First-principles data

aqueous cleavage of the Si-O bond of Si(OH)₂-O in the ring Si(OH)₂O(SiH₂O)₃ (a cluster model of SiO₂) by H₃PO₄ with H₃O⁺, 1 M pre-complexed etchant, +3 explicit H2O, associative route by ωB97M-V/SMD//B3LYP-D4 (remark: this method missed its lab check; in ωB97M-V/SMD it lies below a neighboring minimum, so is no barrier from that side) => relative Gibbs energy of TS2 (hydrogen transfer, 25 °C, separated reactants as zero) 61.7 kJ mol⁻¹
the aqueous cleavage of the Si-Ge bond of Si(GeH3)(OH)2-GeH3 (a cluster model of SiGe) by OH⁻, 2 further explicit waters, etchant at 1 mol/L, associative path by ωB97M-V/SMD//B3LYP-D4 (remark: this method missed its lab check; in ωB97M-V/SMD it lies below a neighboring minimum, so is no barrier from that side) => Gibbs free energy of TS2 (Si–Ge bond cleavage) relative to the separated reactants at 25 °C -14.3 kJ mol⁻¹
HF₂⁻-mediated Si–Ge bond breaking with NH₄⁺ participation in the SiGe model compound SiH₃-GeH₃ in water, 1 M pre-complexed etchant, +3 explicit H2O, associative route by ωB97M-V/SMD//B3LYP-D4 (remark: this method missed its lab check; no saddle was found, so a constrained structure stands in for it) => Gibbs free energy of TS2 (Si–Ge bond cleavage) relative to the separated reactants at 25 °C 81.1 kJ mol⁻¹
oxidation of the Ge–Si bond in the SiGe cluster model Ge(OH)F₂-SiH₃ by HO₂⁻ in water, multistep oxidation in 1 M etchant with 3 extra explicit solvent waters by LC-ωPBE-D3(BJ)/SMD//B3LYP-D4 (remark: this method missed its lab check; no saddle was found, so a constrained structure stands in for it) => Gibbs energy of the second transition state relative to the separated reactants (Si-O forms, Ge-Si breaks and Ge-O breaks, 25 °C) 11.5 kJ/mol
the aqueous cleavage of the Si-O bond of SiF3-OAl(OH)2(H2O) (a cluster model of a silicate of Al) by HF2⁻, 3 further explicit waters, etchant at 1 mol/L, associative path by ωB97M-V/C-PCM//B3LYP-D4 (remark: this method missed its lab check; in ωB97M-V/SMD it lies below a neighboring minimum, so is no barrier from that side; includes the metal's uptake of water; the metal may hold too few waters; forms with a further bridge, which can be much lower, were left out) => Gibbs free energy change from the isolated reactants to the second transition state (involving 2 H transfers) at 25 °C -34.9 kJ mol⁻¹
Si-O bond scission in Si(CH₃)₂(OH)-OSi(OH)₃ (low-k OSG cluster model) by aqueous HF in the presence of H₃PO₄, 1 M pre-complexed etchant, +3 explicit H2O, associative route by r2SCAN-D4/SMD//B3LYP-D4 (remark: this method missed its lab check; in ωB97M-V/SMD it lies below a neighboring minimum, so is no barrier from that side) => relative Gibbs energy of TS2 (hydrogen transfer, 25 °C, separated reactants as zero) 57.7 kJ mol⁻¹, G(TS3, Si-O breaking + H transfer) − G(separated reactants) at 25 °C 59.5 kJ mol⁻¹
the aqueous cleavage of the Hf-O bond of Hf(OH)3-OY(OH)2(H2O) (a cluster model of doped or mixed HfO2) by HCl, 3 further explicit waters, etchant at 1 mol/L, its parts already together, a path on which the metal first binds the new group by ωB97M-V/SMD//B3LYP-D4 (remark: this method missed its lab check; includes the metal's uptake of water; the metal may hold too few waters; forms with a further bridge, which can be much lower, were left out) => Gibbs free energy of TS2 (Hf–O bond cleavage) relative to the separated reactants at 25 °C -103.2 kJ mol⁻¹, Gibbs free energy of the product complex relative to the separated reactants at 25 °C -128.8 kJ mol⁻¹
Ge–Si bond oxidation in Ge(SiH₃)(OH)F-SiH₃ (SiGe cluster model) by aqueous H₂O₂, multistep oxidation in 1 M etchant with 3 extra explicit solvent waters by LC-ωPBE-D3(BJ)/SMD//B3LYP-D4 (remark: this method missed its lab check; in ωB97M-V/SMD it lies below a neighboring minimum, so is no barrier from that side) => Gibbs free energy of TS2 (Ge–Si bond cleavage with 2 H transfers) relative to the separated reactants at 25 °C 74.3 kJ mol⁻¹